formula & space group & theory & result \\
\hline
triclinic AlYb2PbF9 & #2 & r2SCAN meta-GGA & total magnetic moment per atom 0.05 μB/atom \\
monoclinic IrRhZr2 & #6 & r2SCAN meta-GGA & C11 229 GPa; C12 139 GPa; C13 113 GPa; C22 280 GPa; C23 178 GPa; C33 285 GPa \\
hexagonal CuNiSi & #194 & r2SCAN meta-GGA & electric field gradient (EFG) V_zz at nickel nuclei 1.37 ×10²¹ V/m²; quadrupole asymmetry parameter for nickel 0.00; Ni NQCC (absolute value) 5.37 MHz; highest nuclear quadrupole resonance frequency of nickel 2.69 MHz; electric field gradient (EFG) V_zz at copper nuclei -1.10 ×10²¹ V/m²; quadrupole asymmetry parameter for copper 0.00 \\
tetragonal AuIr3Y4 & #123 & r2SCAN meta-GGA & imaginary part of the interband dielectric function at 3 eV 9.1; imaginary part of the interband dielectric function at 5 eV 10 \\
cubic Sn3CrBa4O12 & #229 & r²SCAN+U & number of electrons in occupied 5p states per Ba atom 5.9; barium 5p band centre (filled states only, valence band top at zero) -10.63 eV; number of electrons in occupied 3d states per Cr atom 4.0; chromium 3d band centre (filled states only, valence band top at zero) -2.89 eV; number of electrons in occupied 5s states per Sn atom 0.6; tin 5s band centre (filled states only, valence band top at zero) -7.26 eV \\
HgGeS & Pmmn & r²SCAN+rVV10 & ratio of absorption cross-section to particle volume for a small sphere suspended in water at wavelengths of 400 to 700 nm 9.3 μm²/μm³; ratio of absorption cross-section to particle volume for a small sphere suspended in water at wavelengths of 700 to 1350 nm 1.4 μm²/μm³ \\
Sr2Ag4SnGe3 & P-4m2 & r2SCAN meta-GGA & formation energy -0.29 eV atom⁻¹ \\
rhombohedral AuLaO2 & #166 & r2SCAN meta-GGA & energy separation between the two highest valence bands 0.00 eV \\